hydroxylated monoclinic HfO₂(1̄11) with terminal and bridging OH coverages of 2.3 and 2.3 per nm², in which 3.1 OH per nm² have been replaced by F, 1.31 nm² surface cell / r²SCAN+rVV10 (remark: from a provisional projection) / mean ICOHP per F–Hf bond, added F with 1 Hf neighbours -6.64 eV / average F–Hf ICOBI of added F atoms coordinated to 1 Hf 0.77